Computed values

| Formula | Symmetry | Case | Theory | Remark | Vibrational frequency in the harmonic approximation [cm-1] |
|---|---|---|---|---|---|
| wurtzite GaN | P63mc | P on N's site next to interstitial H, charge +1, Cs symmetry, local vibrational mode: the 3rd highest of 6 found about its light atoms | DFT (r2SCAN) | the structure may be metastable in r2SCAN; may lie within the host's longitudinal optical band | 752 |
| α-cristobalite SiO<sub>2</sub>(101) surface with 4.9 single silanol groups per nm² | - | band of the Mo-N stretch of N bonded to two C and Mo (mixed with the rock of CH3 bonded to C; skeletal bend at Mo bonded to three N and O; one mode per cell) at the reacting site after the step O-H* + Mo(NtBu)2(NMe2)2 → O-Mo(NtBu)2(NMe2)* + HNMe2, 1.6 nm² cell | DFT (PBEsol) | such values missed their lab check in r2SCAN+rVV10; the product may have lower forms | 575 |